Relaxed structures from a DFT study of Mg substituting for Cu at the coincidence interface of Al-terminated θ-CuAl2(001) with two sheets of graphene

They can include metastable forms and reference structures, such as a clean host or a free molecule. Learned potentials proposed many of the starting structures, and made any amorphous part.

A periodic cell (Al64Cu31Mg), relaxed in r2SCAN+rVV10:
96
Lattice="11.9776 0 0 0 11.9776 0 0 0 9.5793" pbc="T T T"
Cu 5.991 -0.001 1.195
Cu 3.013 3.012 1.195
Cu 8.967 3.013 1.196
Cu 0.003 5.987 1.194
Cu 5.991 5.988 1.195
Cu 3.012 8.966 1.194
Cu 8.966 8.966 1.194
Mg 0.001 11.972 1.195
Al 3.964 0.972 2.393
Al 6.942 2.039 2.397
Al 5.053 3.954 2.394
Al 11.005 3.96 2.395
Al 2.041 5.038 2.398
Al 8.024 5.052 2.396
Al 3.955 6.925 2.392
Al 9.939 6.938 2.397
Al 0.977 8.014 2.393
Al 6.928 8.022 2.393
Al 5.039 9.939 2.396
Al 8.019 11.006 2.394
Al 9.825 1 2.48
Al 1 2.152 2.476
Al 10.979 9.818 2.48
Al 2.159 10.98 2.479
Cu 5.991 0 3.594
Cu 3.034 3.007 3.601
Cu 8.971 3.032 3.602
Cu 0 5.988 3.593
Cu 5.989 5.989 3.593
Cu 3.011 8.944 3.601
Cu 8.945 8.968 3.601
Cu 0.002 11.975 3.593
Al 2.053 0.949 4.794
Al 8.03 0.96 4.792
Al 5.05 2.044 4.794
Al 11.027 2.05 4.796
Al 0.962 3.948 4.791
Al 6.938 3.953 4.788
Al 3.958 5.038 4.789
Al 9.937 5.046 4.794
Al 2.044 6.929 4.793
Al 8.023 6.936 4.788
Al 5.043 8.023 4.789
Al 11.018 8.026 4.792
Al 0.952 9.924 4.793
Al 6.929 9.931 4.792
Al 3.954 11.017 4.792
Al 9.928 11.027 4.794
Cu 3.004 3 5.985
Cu 8.977 3.002 5.986
Cu 0.002 5.987 5.984
Cu 5.991 5.987 5.985
Cu 3.003 8.975 5.984
Cu 8.976 8.975 5.984
Cu 0.002 11.976 5.985
Cu 5.992 11.976 5.985
Al 9.927 0.948 7.176
Al 3.951 0.958 7.177
Al 6.932 2.042 7.176
Al 0.954 2.05 7.176
Al 11.019 3.949 7.178
Al 5.043 3.952 7.18
Al 2.046 5.046 7.176
Al 8.025 5.04 7.182
Al 3.956 6.935 7.18
Al 9.935 6.928 7.176
Al 0.963 8.026 7.176
Al 6.938 8.021 7.18
Al 5.048 9.934 7.176
Al 11.027 9.926 7.176
Al 2.054 11.027 7.175
Al 8.029 11.017 7.178
Cu 0.002 0 8.377
Cu 5.989 0 8.376
Cu 3.012 3.031 8.368
Cu 8.947 3.007 8.369
Cu 0.001 5.989 8.376
Cu 5.99 5.987 8.376
Cu 8.97 8.944 8.367
Cu 3.036 8.968 8.367
Al 2.153 1 9.494
Al 10.982 2.154 9.494
Al 1 9.818 9.486
Al 9.822 10.979 9.489
Al 8.015 0.974 9.577
Al 5.041 2.038 9.572
Al 0.975 3.959 9.573
Al 6.928 3.954 9.577
Al 9.941 5.038 9.571
Al 3.958 5.05 9.575
Al 2.042 6.938 9.571
Al 8.024 6.926 9.576
Al 5.053 8.022 9.576
Al 11.004 8.016 9.575
Al 6.94 9.938 9.571
Al 3.963 11.004 9.576

A periodic cell (Al60C80Cu29Mg), relaxed in r2SCAN+rVV10 with the first 58 atoms held:
170
Lattice="5.9905 5.9905 0 -11.981 5.9905 0 -0.4196 -0.4196 19.7198" pbc="T T T"
C -1.664 1.918 14.944
C -3.055 2.309 14.935
C 0.729 2.502 14.941
C -0.66 2.914 14.92
C -5.859 3.106 14.927
C -7.25 3.51 14.918
C -1.061 4.307 14.917
C -2.451 4.716 14.936
C -7.655 4.902 14.927
C -9.041 5.315 14.938
C -0.06 5.302 14.94
C -5.254 5.507 14.93
C 3.722 5.499 14.941
C 2.335 5.91 14.925
C -2.864 6.102 14.932
C -4.254 6.506 14.918
C -9.45 6.704 14.92
C -10.842 7.105 14.925
C 1.934 7.302 14.92
C -8.452 7.706 14.935
C 0.545 7.71 14.938
C -4.659 7.897 14.932
C -6.044 8.309 14.936
C -2.257 8.504 14.942
C -8.843 9.097 14.944
C -6.454 9.7 14.917
C -7.846 10.1 14.92
C -5.459 10.701 14.94
C -1.261 0.516 14.996
C 1.737 3.51 14.996
C -3.456 3.708 14.985
C -4.858 4.113 14.963
C 1.332 4.911 14.953
C -6.648 5.902 14.963
C -11.84 6.102 14.953
C -0.46 6.701 14.998
C -1.862 7.109 14.981
C -7.053 7.305 14.985
C -3.652 8.898 14.981
C -4.059 10.301 14.998
Cu -1.098 0.675 17.244
Cu 1.895 3.673 17.244
Cu -3.961 3.789 17.232
Cu -6.971 6.799 17.232
Cu -0.973 6.787 17.231
Cu -3.974 9.788 17.231
Al -3.086 1.701 18.49
Al -6.033 2.825 18.484
Al -0.11 2.755 18.494
Al -7.935 4.728 18.484
Al -1.942 4.727 18.487
Al 3.975 4.66 18.494
Al -10.982 5.792 18.486
Al -4.933 5.828 18.483
Al 1.022 5.769 18.486
Al -9.06 7.675 18.49
Al -3.03 7.73 18.478
Al -6.034 8.819 18.487
Al 1.447 2.098 1.106
Al -1.544 3.211 1.09
Al -5.636 5.138 1.085
Al 0.353 5.118 1.099
Al -8.621 6.22 1.113
Al -2.647 6.247 1.08
Al 3.343 6.197 1.111
Al -4.54 8.149 1.113
Al 1.47 8.12 1.079
Al -7.533 9.214 1.097
Al -1.545 9.236 1.11
Al -5.63 11.105 1.116
Cu -0.597 1.156 2.3
Cu -3.586 4.183 2.265
Cu 2.411 4.152 2.298
Cu -6.583 7.186 2.295
Cu -0.582 7.181 2.259
Cu -3.591 10.182 2.34
Al -5.63 3.241 3.426
Al 0.346 3.218 3.433
Al -1.539 5.145 3.421
Al -4.521 6.237 3.426
Al 1.456 6.208 3.448
Al -2.62 2.127 3.452
Al 4.453 5.122 3.496
Al -7.577 5.165 3.524
Al -10.549 6.176 3.531
Al -8.621 8.102 3.488
Al -2.615 8.164 3.476
Al -5.598 9.215 3.516
Cu -3.559 4.159 4.634
Cu -0.574 7.183 4.628
Cu -0.593 1.164 4.704
Cu 2.423 4.181 4.686
Cu -6.578 7.164 4.693
Cu -3.565 10.179 4.82
Al 1.47 2.146 5.669
Al -5.556 5.138 5.74
Al -4.526 2.117 5.774
Al -1.527 3.237 5.776
Al 0.356 5.126 5.763
Al -2.58 6.188 5.774
Al 3.351 6.204 5.838
Al -4.479 8.072 5.769
Al -1.472 9.239 5.77
Al -7.435 9.253 5.79
Al -8.579 6.17 6.019
Al -5.441 11.225 6.051
Cu -3.555 4.151 7.066
Cu -6.499 7.102 7.141
Cu -0.593 7.2 7.058
Cu -0.59 1.237 7.181
Cu 2.417 4.08 7.174
Al -2.688 2.04 8.039
Al 0.081 3.515 8.016
Al -6.942 4.78 8.025
Al -4.387 6.255 8.046
Al -2.655 8.245 8.026
Al 4.595 5.076 8.056
Al 1.409 6.155 8.076
Al -10.291 7.237 8.101
Al -5.468 9.126 8.078
Al -1.728 5.38 8.229
Al -5.241 2.835 8.329
Al -8.058 8.485 8.4
Mg -9.503 4.82 9.169
C -1.439 0.529 11.641
C 0.955 1.131 11.644
C -0.436 1.533 11.639
C 1.959 2.131 11.648
C -3.233 2.324 11.63
C -4.627 2.728 11.629
C -0.839 2.924 11.631
C -2.231 3.328 11.626
C 1.557 3.523 11.642
C 0.165 3.927 11.634
C -5.031 4.122 11.642
C 3.952 4.123 11.649
C 2.561 4.526 11.641
C -2.636 4.72 11.625
C -4.028 5.124 11.637
C 4.954 5.126 11.649
C -9.224 5.321 11.642
C -0.238 5.319 11.631
C -10.626 5.726 11.647
C -1.632 5.724 11.624
C 2.158 5.918 11.631
C -8.217 6.327 11.645
C 0.765 6.321 11.627
C -4.432 6.516 11.647
C 3.161 6.922 11.634
C -2.036 7.117 11.642
C -8.627 7.717 11.648
C 0.361 7.715 11.629
C -1.032 8.119 11.642
C -7.623 8.72 11.648
C -7.422 3.52 11.653
C -6.422 4.525 11.652
C -6.826 5.919 11.651
C -5.824 6.922 11.652
C -3.428 7.518 11.656
C -6.229 8.313 11.655
C -3.835 8.908 11.667
C -5.229 9.316 11.663
C -2.827 9.911 11.656
C -5.636 10.71 11.658
Cu -1.037 0.729 19.619
Cu 1.957 3.726 19.619
Cu -3.999 3.771 19.598
Cu -6.994 6.765 19.609
Cu -1.004 6.765 19.6
Cu -3.999 9.76 19.627

A periodic cell (Al60C80Cu29Mg), relaxed in r2SCAN+rVV10 with the first 58 atoms held:
170
Lattice="5.9905 5.9905 0 -11.981 5.9905 0 -0.4196 -0.4196 19.7198" pbc="T T T"
C -1.664 1.918 14.944
C -3.055 2.309 14.935
C 0.729 2.502 14.941
C -0.66 2.914 14.92
C -5.859 3.106 14.927
C -7.25 3.51 14.918
C -1.061 4.307 14.917
C -2.451 4.716 14.936
C -7.655 4.902 14.927
C -9.041 5.315 14.938
C -0.06 5.302 14.94
C -5.254 5.507 14.93
C 3.722 5.499 14.941
C 2.335 5.91 14.925
C -2.864 6.102 14.932
C -4.254 6.506 14.918
C -9.45 6.704 14.92
C -10.842 7.105 14.925
C 1.934 7.302 14.92
C -8.452 7.706 14.935
C 0.545 7.71 14.938
C -4.659 7.897 14.932
C -6.044 8.309 14.936
C -2.257 8.504 14.942
C -8.843 9.097 14.944
C -6.454 9.7 14.917
C -7.846 10.1 14.92
C -5.459 10.701 14.94
C -1.261 0.516 14.996
C 1.737 3.51 14.996
C -3.456 3.708 14.985
C -4.858 4.113 14.963
C 1.332 4.911 14.953
C -6.648 5.902 14.963
C -11.84 6.102 14.953
C -0.46 6.701 14.998
C -1.862 7.109 14.981
C -7.053 7.305 14.985
C -3.652 8.898 14.981
C -4.059 10.301 14.998
Cu -1.098 0.675 17.244
Cu 1.895 3.673 17.244
Cu -3.961 3.789 17.232
Cu -6.971 6.799 17.232
Cu -0.973 6.787 17.231
Cu -3.974 9.788 17.231
Al -3.086 1.701 18.49
Al -6.033 2.825 18.484
Al -0.11 2.755 18.494
Al -7.935 4.728 18.484
Al -1.942 4.727 18.487
Al 3.975 4.66 18.494
Al -10.982 5.792 18.486
Al -4.933 5.828 18.483
Al 1.022 5.769 18.486
Al -9.06 7.675 18.49
Al -3.03 7.73 18.478
Al -6.034 8.819 18.487
Al 1.419 2.122 1.117
Al -1.549 3.216 1.103
Al -5.628 5.134 1.079
Al 0.341 5.118 1.106
Al -8.643 6.24 1.08
Al -2.627 6.221 1.099
Al 3.337 6.207 1.112
Al -4.526 8.117 1.082
Al 1.466 8.12 1.101
Al -7.547 9.225 1.088
Al -1.53 9.222 1.097
Al -5.653 11.119 1.106
Cu -0.617 1.185 2.326
Cu -3.579 4.177 2.285
Cu 2.383 4.175 2.296
Cu -6.591 7.18 2.26
Cu -0.582 7.162 2.29
Cu -3.596 10.171 2.257
Al -5.625 3.226 3.442
Al -7.549 5.13 3.422
Al -4.545 6.202 3.448
Al -8.644 8.119 3.441
Al -2.635 8.129 3.44
Al -5.647 9.224 3.427
Al -2.605 2.157 3.523
Al 0.354 3.197 3.512
Al -1.553 5.12 3.482
Al 4.409 5.173 3.517
Al -10.572 6.212 3.467
Al 1.465 6.225 3.481
Cu -6.577 7.155 4.624
Cu -3.599 10.163 4.628
Cu -3.59 4.173 4.687
Cu 2.407 4.184 4.689
Cu -0.611 7.16 4.669
Cu -0.603 1.174 4.793
Al -4.578 2.12 5.753
Al 1.465 2.123 5.803
Al -5.66 5.118 5.784
Al 0.317 5.054 5.777
Al -8.631 6.209 5.767
Al -2.669 6.225 5.818
Al -4.546 8.127 5.766
Al -7.524 9.179 5.755
Al -1.554 9.226 5.774
Al -5.638 11.089 5.774
Al -1.614 3.084 5.995
Al 3.401 6.221 5.97
Cu -6.587 7.152 7.044
Cu -3.639 4.204 7.148
Cu 2.506 4.181 7.132
Cu -0.627 7.161 7.106
Cu -3.617 10.187 7.059
Al -5.835 3.373 8.026
Al -1.489 5.012 8.043
Al -10.577 6.277 8.028
Al -4.513 6.275 8.043
Al -8.641 8.045 8.047
Al -7.195 10.688 8.028
Al -3.313 2.005 8.111
Al 0.506 3.228 8.109
Al -7.666 5.228 8.129
Al -2.651 8.161 8.057
Al 1.158 5.901 8.262
Al -5.333 8.888 8.277
Mg -0.979 1.208 9.316
C -3.848 5.001 11.649
C -9.04 5.193 11.642
C -1.451 5.6 11.649
C -6.645 5.793 11.644
C -8.038 6.196 11.639
C 0.945 6.199 11.648
C -4.25 6.393 11.644
C -5.642 6.796 11.64
C -1.854 6.992 11.648
C -8.441 7.589 11.643
C 0.541 7.592 11.649
C -0.85 7.996 11.648
C -6.046 8.188 11.638
C -7.439 8.592 11.643
C -3.647 8.787 11.649
C -5.042 9.192 11.641
C -2.645 9.79 11.647
C -1.257 0.397 11.685
C -0.247 1.408 11.685
C -3.056 2.202 11.675
C -4.448 2.605 11.655
C -0.657 2.806 11.68
C -2.052 3.207 11.673
C -7.244 3.397 11.65
C 1.742 3.398 11.66
C 0.348 3.806 11.668
C -4.851 3.998 11.652
C -6.242 4.401 11.652
C 2.744 4.399 11.656
C -2.455 4.598 11.653
C -0.058 5.196 11.658
C -10.432 5.596 11.655
C 2.337 5.791 11.659
C 3.336 6.796 11.68
C -10.831 6.99 11.668
C -3.245 7.396 11.65
C -9.833 7.995 11.658
C -7.843 9.983 11.655
C -5.445 10.583 11.66
C -6.839 10.982 11.67
Cu -1.043 0.737 19.629
Cu 1.948 3.731 19.619
Cu -3.998 3.766 19.604
Cu -6.996 6.766 19.596
Cu -1 6.761 19.61
Cu -4 9.756 19.598

A periodic cell (Al60C80Cu30), relaxed in r2SCAN+rVV10 with the first 58 atoms held:
170
Lattice="5.9905 5.9905 0 -11.981 5.9905 0 -0.4196 -0.4196 19.7198" pbc="T T T"
C -1.664 1.918 14.944
C -3.055 2.309 14.935
C 0.729 2.502 14.941
C -0.66 2.914 14.92
C -5.859 3.106 14.927
C -7.25 3.51 14.918
C -1.061 4.307 14.917
C -2.451 4.716 14.936
C -7.655 4.902 14.927
C -9.041 5.315 14.938
C -0.06 5.302 14.94
C -5.254 5.507 14.93
C 3.722 5.499 14.941
C 2.335 5.91 14.925
C -2.864 6.102 14.932
C -4.254 6.506 14.918
C -9.45 6.704 14.92
C -10.842 7.105 14.925
C 1.934 7.302 14.92
C -8.452 7.706 14.935
C 0.545 7.71 14.938
C -4.659 7.897 14.932
C -6.044 8.309 14.936
C -2.257 8.504 14.942
C -8.843 9.097 14.944
C -6.454 9.7 14.917
C -7.846 10.1 14.92
C -5.459 10.701 14.94
C -1.261 0.516 14.996
C 1.737 3.51 14.996
C -3.456 3.708 14.985
C -4.858 4.113 14.963
C 1.332 4.911 14.953
C -6.648 5.902 14.963
C -11.84 6.102 14.953
C -0.46 6.701 14.998
C -1.862 7.109 14.981
C -7.053 7.305 14.985
C -3.652 8.898 14.981
C -4.059 10.301 14.998
Cu -1.098 0.675 17.244
Cu 1.895 3.673 17.244
Cu -3.961 3.789 17.232
Cu -6.971 6.799 17.232
Cu -0.973 6.787 17.231
Cu -3.974 9.788 17.231
Al -3.086 1.701 18.49
Al -6.033 2.825 18.484
Al -0.11 2.755 18.494
Al -7.935 4.728 18.484
Al -1.942 4.727 18.487
Al 3.975 4.66 18.494
Al -10.982 5.792 18.486
Al -4.933 5.828 18.483
Al 1.022 5.769 18.486
Al -9.06 7.675 18.49
Al -3.03 7.73 18.478
Al -6.034 8.819 18.487
Al 1.436 2.108 1.109
Al -1.546 3.215 1.1
Al -5.629 5.133 1.089
Al 0.34 5.121 1.109
Al -8.628 6.226 1.101
Al -2.637 6.229 1.102
Al 3.328 6.206 1.109
Al -4.529 8.125 1.101
Al 1.458 8.124 1.102
Al -7.542 9.211 1.098
Al -1.533 9.226 1.109
Al -5.642 11.103 1.109
Cu -0.608 1.168 2.296
Cu -3.587 4.178 2.287
Cu 2.388 4.162 2.292
Cu -6.581 7.172 2.284
Cu -0.592 7.174 2.291
Cu -3.587 10.169 2.293
Al -2.629 2.142 3.477
Al -5.62 3.211 3.478
Al 0.36 3.201 3.483
Al -7.549 5.14 3.477
Al -1.558 5.142 3.478
Al 4.424 5.132 3.481
Al -10.55 6.201 3.479
Al -4.552 6.206 3.469
Al 1.433 6.204 3.475
Al -8.62 8.129 3.47
Al -2.625 8.137 3.476
Al -5.619 9.201 3.477
Cu -0.597 1.173 4.694
Cu -3.589 4.172 4.683
Cu 2.393 4.172 4.684
Cu -6.586 7.169 4.678
Cu -0.599 7.173 4.689
Cu -3.591 10.164 4.692
Al -4.54 2.123 5.846
Al 1.454 2.126 5.848
Al -1.539 3.223 5.846
Al -5.643 5.117 5.831
Al 0.342 5.122 5.84
Al -8.633 6.223 5.843
Al -2.649 6.218 5.845
Al 3.344 6.22 5.847
Al -4.539 8.112 5.844
Al -7.53 9.221 5.83
Al -1.544 9.217 5.854
Al -5.639 11.111 5.854
Cu -0.589 1.177 7.148
Cu -3.589 4.164 7.132
Cu 2.397 4.178 7.129
Cu -6.587 7.168 7.125
Cu -0.604 7.173 7.142
Cu -3.592 10.161 7.147
Al -2.679 2.083 8.091
Al -5.668 3.258 8.095
Al 0.326 3.262 8.096
Al -7.506 5.102 8.098
Al -1.518 5.097 8.098
Al 4.469 5.093 8.099
Al -4.538 6.214 8.105
Al 1.465 6.241 8.1
Al -10.468 6.269 8.089
Al -8.638 8.119 8.101
Al -2.706 8.061 8.088
Al -5.674 9.24 8.095
C -0.253 1.43 11.616
C -1.645 1.835 11.617
C 0.751 2.434 11.617
C -4.445 2.629 11.619
C -5.838 3.034 11.617
C -2.049 3.229 11.619
C -3.442 3.633 11.619
C 0.346 3.827 11.62
C -1.046 4.231 11.622
C -6.243 4.426 11.622
C 2.742 4.426 11.615
C -7.635 4.83 11.617
C 1.35 4.83 11.617
C -3.846 5.025 11.617
C -5.24 5.429 11.618
C 3.746 5.43 11.616
C -10.435 5.624 11.616
C -1.451 5.624 11.617
C -11.829 6.029 11.617
C -2.844 6.029 11.62
C -8.04 6.224 11.618
C 0.946 6.224 11.616
C -9.432 6.628 11.622
C -0.447 6.628 11.616
C -5.644 6.823 11.617
C 3.342 6.823 11.622
C -7.036 7.227 11.618
C 1.95 7.227 11.623
C -3.248 7.421 11.621
C -4.64 7.825 11.62
C -9.837 8.02 11.622
C -0.851 8.02 11.614
C -2.244 8.424 11.615
C -7.44 8.62 11.619
C -8.834 9.024 11.617
C -5.045 9.218 11.617
C -6.438 9.623 11.622
C -2.649 9.818 11.615
C -4.04 10.222 11.616
C -6.842 11.015 11.62
Cu -1.041 0.73 19.619
Cu 1.95 3.729 19.618
Cu -3.997 3.766 19.607
Cu -6.994 6.763 19.605
Cu -1.005 6.763 19.612
Cu -3.997 9.755 19.612

A periodic cell (Al60C80Cu29Mg), relaxed in r2SCAN+rVV10 with the first 58 atoms held:
170
Lattice="5.9905 5.9905 0 -11.981 5.9905 0 -0.4196 -0.4196 19.7198" pbc="T T T"
C -1.664 1.918 14.944
C -3.055 2.309 14.935
C 0.729 2.502 14.941
C -0.66 2.914 14.92
C -5.859 3.106 14.927
C -7.25 3.51 14.918
C -1.061 4.307 14.917
C -2.451 4.716 14.936
C -7.655 4.902 14.927
C -9.041 5.315 14.938
C -0.06 5.302 14.94
C -5.254 5.507 14.93
C 3.722 5.499 14.941
C 2.335 5.91 14.925
C -2.864 6.102 14.932
C -4.254 6.506 14.918
C -9.45 6.704 14.92
C -10.842 7.105 14.925
C 1.934 7.302 14.92
C -8.452 7.706 14.935
C 0.545 7.71 14.938
C -4.659 7.897 14.932
C -6.044 8.309 14.936
C -2.257 8.504 14.942
C -8.843 9.097 14.944
C -6.454 9.7 14.917
C -7.846 10.1 14.92
C -5.459 10.701 14.94
C -1.261 0.516 14.996
C 1.737 3.51 14.996
C -3.456 3.708 14.985
C -4.858 4.113 14.963
C 1.332 4.911 14.953
C -6.648 5.902 14.963
C -11.84 6.102 14.953
C -0.46 6.701 14.998
C -1.862 7.109 14.981
C -7.053 7.305 14.985
C -3.652 8.898 14.981
C -4.059 10.301 14.998
Cu -1.098 0.675 17.244
Cu 1.895 3.673 17.244
Cu -3.961 3.789 17.232
Cu -6.971 6.799 17.232
Cu -0.973 6.787 17.231
Cu -3.974 9.788 17.231
Al -3.086 1.701 18.49
Al -6.033 2.825 18.484
Al -0.11 2.755 18.494
Al -7.935 4.728 18.484
Al -1.942 4.727 18.487
Al 3.975 4.66 18.494
Al -10.982 5.792 18.486
Al -4.933 5.828 18.483
Al 1.022 5.769 18.486
Al -9.06 7.675 18.49
Al -3.03 7.73 18.478
Al -6.034 8.819 18.487
Al 1.445 2.1 1.107
Al -1.542 3.206 1.092
Al -5.636 5.142 1.085
Al 0.343 5.115 1.1
Al -8.617 6.225 1.102
Al -2.646 6.237 1.084
Al 3.339 6.193 1.109
Al -4.542 8.133 1.103
Al 1.464 8.113 1.084
Al -7.543 9.209 1.103
Al -1.533 9.233 1.096
Al -5.64 11.097 1.105
Cu -0.597 1.151 2.298
Cu -3.592 4.172 2.257
Cu 2.397 4.153 2.295
Cu -6.585 7.18 2.308
Cu -0.595 7.171 2.268
Cu -3.588 10.174 2.285
Al -2.636 2.126 3.45
Al -5.638 3.22 3.435
Al -1.554 5.119 3.429
Al -2.64 8.117 3.439
Al 0.359 3.202 3.459
Al 4.429 5.1 3.489
Al -7.551 5.165 3.494
Al -10.516 6.217 3.478
Al -4.567 6.206 3.458
Al 1.447 6.186 3.462
Al -8.59 8.132 3.511
Al -5.622 9.188 3.494
Cu -3.589 4.163 4.632
Cu -0.583 7.141 4.636
Cu -0.61 1.146 4.679
Cu 2.399 4.152 4.696
Cu -3.568 10.164 4.674
Cu -6.581 7.154 4.77
Al -4.537 2.123 5.771
Al 1.408 2.105 5.779
Al -1.549 3.212 5.788
Al -5.63 5.087 5.758
Al 0.337 5.096 5.805
Al -2.638 6.197 5.78
Al 3.324 6.202 5.837
Al -4.516 8.108 5.781
Al -1.519 9.169 5.77
Al -5.656 11.026 5.772
Al -8.583 6.217 5.922
Al -7.586 9.074 5.955
Cu -0.639 1.139 7.12
Cu -3.613 4.195 7.069
Cu -0.597 7.13 7.059
Cu -3.47 10.171 7.112
Cu 2.367 4.183 7.162
Al -7.204 4.776 8.014
Al 4.542 4.95 8.036
Al -4.619 6.301 7.998
Al -2.652 8.043 8.041
Al -2.658 2.17 8.079
Al 0.201 3.304 8.054
Al -1.623 5.162 8.11
Al 1.483 6.267 8.056
Al -9.191 7.969 8.089
Al -5.444 9.172 8.104
Al -5.37 2.919 8.249
Al -10.78 5.915 8.23
Mg -6.922 7.212 9.48
C -1.268 0.524 11.646
C -0.265 1.528 11.646
C -3.063 2.32 11.632
C -4.457 2.724 11.636
C -0.668 2.92 11.638
C -2.06 3.323 11.631
C 0.334 3.924 11.64
C -2.464 4.716 11.632
C -0.069 5.316 11.632
C -1.462 5.72 11.629
C 2.327 5.915 11.634
C 0.933 6.319 11.627
C 3.33 6.918 11.635
C -1.865 7.113 11.644
C 0.53 7.712 11.632
C -0.863 8.116 11.645
C 1.126 1.125 11.659
C 2.125 2.129 11.673
C -7.257 3.516 11.663
C 1.726 3.521 11.657
C -4.86 4.116 11.658
C 4.121 4.124 11.664
C -6.253 4.515 11.679
C 2.729 4.524 11.651
C -3.856 5.12 11.653
C -9.059 5.312 11.665
C -10.45 5.72 11.656
C -6.657 5.908 11.703
C -8.057 6.315 11.693
C -4.255 6.512 11.673
C -5.65 6.916 11.701
C -3.257 7.516 11.662
C -8.463 7.715 11.696
C -6.057 8.316 11.695
C -7.456 8.721 11.693
C -3.662 8.91 11.665
C -5.053 9.319 11.671
C -2.66 9.912 11.662
C -5.461 10.709 11.664
C -6.855 11.114 11.658
Cu -1.037 0.727 19.619
Cu 1.951 3.727 19.618
Cu -3.999 3.765 19.596
Cu -6.996 6.767 19.612
Cu -1.005 6.764 19.602
Cu -3.998 9.756 19.607

A slab (Al60C80Cu29Mg), relaxed in r2SCAN+rVV10 with the first 58 atoms held:
170
Lattice="5.9905 5.9905 0 -11.981 5.9905 0 0 0 29.23" pbc="T T F"
C -1.664 1.918 9.841
C -3.055 2.309 9.832
C 0.729 2.502 9.838
C -0.66 2.914 9.816
C -5.859 3.106 9.823
C -1.061 4.307 9.814
C -2.451 4.716 9.832
C -7.655 4.902 9.823
C 1.332 4.911 9.85
C -9.041 5.315 9.835
C -0.06 5.302 9.836
C -5.254 5.507 9.826
C 3.722 5.499 9.838
C 2.335 5.91 9.822
C -11.84 6.102 9.85
C -2.864 6.102 9.829
C -4.254 6.506 9.815
C -9.45 6.704 9.817
C -10.842 7.105 9.822
C 1.934 7.302 9.817
C -8.452 7.706 9.832
C 0.545 7.71 9.835
C -4.659 7.897 9.829
C -6.044 8.309 9.832
C -2.257 8.504 9.838
C -8.843 9.097 9.841
C -1.26 9.5 9.814
C -6.454 9.7 9.814
C -7.846 10.1 9.816
C -5.459 10.701 9.836
C 1.737 3.51 9.893
C -3.456 3.708 9.882
C -4.858 4.113 9.86
C -6.648 5.902 9.86
C 4.729 6.506 9.893
C -0.46 6.701 9.895
C -1.862 7.109 9.878
C -7.053 7.305 9.882
C -3.652 8.898 9.878
C -4.059 10.301 9.895
Cu -1.098 0.675 12.141
Cu 1.895 3.673 12.141
Cu -3.961 3.789 12.129
Cu -6.971 6.799 12.129
Cu -0.973 6.787 12.128
Cu -3.974 9.788 12.128
Al -3.086 1.701 13.387
Al -0.11 2.755 13.391
Al -7.935 4.728 13.38
Al -1.942 4.727 13.384
Al 3.975 4.66 13.391
Al -10.982 5.792 13.383
Al -4.933 5.828 13.38
Al 1.022 5.769 13.383
Al -9.06 7.675 13.387
Al -3.03 7.73 13.375
Al -6.034 8.819 13.384
Al -0.043 8.815 13.38
C 1.078 1.227 6.482
C -0.315 1.631 6.483
C 2.081 2.23 6.484
C -3.115 2.425 6.483
C -4.508 2.829 6.483
C -0.719 3.024 6.482
C -2.112 3.428 6.482
C 1.677 3.623 6.485
C 0.284 4.027 6.483
C -4.912 4.223 6.484
C 4.074 4.222 6.483
C -6.306 4.626 6.483
C 2.68 4.626 6.483
C -2.516 4.822 6.483
C -3.909 5.225 6.483
C 5.076 5.225 6.484
C -9.106 5.421 6.483
C -0.12 5.421 6.484
C -10.499 5.824 6.482
C -1.513 5.824 6.484
C -6.709 6.02 6.484
C 2.276 6.02 6.482
C -8.103 6.423 6.483
C 0.883 6.423 6.483
C -4.313 6.619 6.483
C 4.672 6.619 6.484
C -5.706 7.022 6.483
C 3.279 7.022 6.483
C -1.917 7.218 6.485
C -3.31 7.621 6.485
C -8.506 7.817 6.483
C 0.479 7.817 6.483
C -0.914 8.22 6.483
C -6.11 8.416 6.483
C -7.504 8.819 6.482
C -3.714 9.015 6.485
C -5.107 9.418 6.484
C -1.318 9.614 6.483
C -2.711 10.018 6.484
C -5.511 10.812 6.483
Cu -1.04 0.725 14.51
Cu 1.952 3.727 14.514
Cu -4.003 3.773 14.494
Cu -6.994 6.763 14.499
Cu -1.006 6.766 14.508
Cu -3.999 9.753 14.535
Al 1.027 1.675 15.702
Al -1.973 2.796 15.686
Al -6.06 4.716 15.691
Al -0.08 4.699 15.713
Al -9.044 5.786 15.726
Al -3.068 5.828 15.695
Al 2.904 5.784 15.706
Al -4.962 7.726 15.733
Al 1.031 7.71 15.702
Al -7.954 8.793 15.705
Al -1.974 8.807 15.732
Al -6.047 10.678 15.725
Cu -1.024 0.744 16.892
Cu 1.975 3.736 16.913
Cu -4.019 3.773 16.881
Cu -7.004 6.752 16.905
Cu -1.023 6.765 16.902
Cu -4.01 9.746 16.994
Al -3.068 1.719 18.038
Al -9.079 7.658 18.05
Al -0.063 2.788 18.068
Al -8 4.724 18.141
Al -1.969 4.728 18.055
Al 4.014 4.693 18.08
Al -10.99 5.746 18.142
Al -4.959 5.832 18.07
Al 1.009 5.773 18.077
Al -6.019 8.78 18.147
Al -0.083 8.809 18.072
Al -3.038 7.756 18.166
Cu -1.056 0.764 19.249
Cu -4.021 3.762 19.24
Cu 1.961 3.741 19.316
Cu -7.005 6.745 19.316
Cu -1.003 6.756 19.286
Cu -4.047 9.743 19.516
Al -7.967 8.8 20.301
Al 1.003 1.688 20.424
Al -1.952 2.875 20.368
Al -6.066 4.699 20.406
Al -0.034 4.699 20.436
Al -3.051 5.798 20.404
Al 1.05 7.685 20.382
Al -9.029 5.793 20.457
Al 2.929 5.778 20.457
Al -6.126 10.789 20.548
Al -4.993 7.68 20.566
Al -1.973 8.766 20.59
Cu -1.126 0.906 21.634
Cu -3.997 3.796 21.642
Cu -0.949 6.718 21.727
Cu 2.133 3.719 21.816
Cu -7.05 6.867 21.801
Mg -4.132 9.787 22.373
Al -3.151 1.829 22.648
Al -9.38 7.333 22.643
Al 0.014 2.812 22.748
Al -1.88 4.616 22.67
Al -5.032 5.735 22.75
Al 1.045 5.79 22.699
Al 0.065 8.725 22.739
Al -6.914 9.156 22.691
Al -7.578 4.724 22.789
Al -3.004 7.298 22.794
Al 3.63 5.313 23.131
Al -11.656 5.905 23.229
